{"formula": "ZnNiP4O12", "sg": "C2/c, monoclinic", "case": "(001) face, top layer 2 O, then O, from the bulk band edges", "xc": "DFT-HSE06", "CBM depth below vacuum [eV]": 4.4}
{"formula": "BaCo(SeO3)2", "sg": "Pnma", "case": "(101) surface, ending in Ba over 2 O, from the bulk band edges", "xc": "r2SCAN+U", "CBM depth below vacuum [eV]": 1.9}